Computed values

[r2SCAN] O6Pb2ReTc (space group Imma, #74): formation energy from the elements = -1.48 eV atom⁻¹
[r2SCAN] O5PRe (space group C2/c, #15): formation energy from the elements = -1.98 eV atom⁻¹
[vdW-DF3-opt2] BaBiBrO2 (space group C2/m, #12): formation energy from the elements = -2.07 eV atom⁻¹
[r2SCAN] ClCo2K2Sb2 (space group I4/mmm, #139): formation energy from the elements = -0.67 eV atom⁻¹
[PBE] LuO4RbTi (space group P4/nmm, #129): formation energy from the elements = -2.92 eV atom⁻¹
[r²SCAN+rVV10] Cl3CrNa (space group P2_1/c, #14): formation energy from the elements = -1.71 eV atom⁻¹
[r²SCAN+rVV10] Bi2S3Se2Sn2 (space group Pnma, #62): formation energy from the elements = -0.43 eV atom⁻¹
[r2SCAN] thorium tetraboride (ThB4) (space group P4/mbm, #127): formation energy from the elements = -0.65 eV atom⁻¹ [lab value: formation enthalpy = -217 kJ/mol, or -0.45 eV/atom (298 K)]
[r2SCAN] BaBe2B2O6 (space group P42/nmc): formation energy from the elements = -2.83 eV atom⁻¹
[PBE] Ac2I2Te (space group R-3m, #166): formation energy from the elements = -1.45 eV atom⁻¹
[r2SCAN] Cu2Ga2S5Zn (space group C222_1, #20): formation energy from the elements = -0.76 eV atom⁻¹
[r2SCAN] B2CaEu2O6 (space group R-3m, #166): formation energy from the elements = -3.04 eV atom⁻¹
[r²SCAN+rVV10] La2NiSb (space group Pnma, #62): formation energy from the elements = -0.91 eV atom⁻¹
[r²SCAN+rVV10] Mg5O3(TeO3)2 (space group R32): formation energy from the elements = -2.27 eV atom⁻¹
[r2SCAN] F7Hg3 (space group C2/m, #12): formation energy from the elements = -1.43 eV atom⁻¹
[r2SCAN] OZr3 (space group Pmma, #51): formation energy from the elements = -1.52 eV atom⁻¹
[PBE] CeIrPt2Si2 (space group Cmmm, #65): formation energy from the elements = -0.84 eV atom⁻¹
[r²SCAN+U] BiCoO6Ra2 (space group Cm, #8): formation energy from the elements = -1.93 eV atom⁻¹
[r2SCAN] Co2Na5S5 (space group I4mm, #107): formation energy from the elements = -0.96 eV atom⁻¹
[HSEsol] BeNaSb (space group P6_3/mmc, #194): formation energy from the elements = -0.26 eV atom⁻¹
[LAK] Li5Zn2P3 (space group P3m1): formation energy from the elements = -0.68 eV atom⁻¹
[r2SCAN] CrLiO4V (space group Imma, #74): formation energy from the elements = -2.51 eV atom⁻¹
[r²SCAN+rVV10] AuBr4Tl (space group P2_1/c, #14): formation energy from the elements = -0.48 eV atom⁻¹
[r²SCAN+U] FeLu2Na2O5 (space group C2/m, #12): formation energy from the elements = -2.77 eV atom⁻¹
[r2SCAN] GdN5Pa4 (space group P4/nmm, #129): formation energy from the elements = -1.78 eV atom⁻¹
[HSE06] HNa2SbSr (space group P4/mbm, #127): formation energy from the elements = -0.65 eV atom⁻¹
[optB86b-vdW] Bi2ILuO4 (space group P4/mmm, #123): formation energy from the elements = -2.03 eV atom⁻¹
[r2SCAN] O4TcTi (space group P-42_1m, #113): formation energy from the elements = -2.49 eV atom⁻¹
[r2SCAN] AgB2O6Sr2 (space group C2/m, #12): formation energy from the elements = -2.50 eV atom⁻¹
[PBE] antiperovskite NSbSr3 (space group Pm-3m, #221): formation energy from the elements = -0.92 eV atom⁻¹
[HSEsol] Br4Cs2GeI2 (space group C2/m, #12): formation energy from the elements = -1.08 eV atom⁻¹
[r2SCAN] Os2IrAl5 (space group P4/mmm), no spin: formation energy from the elements = -0.65 eV atom⁻¹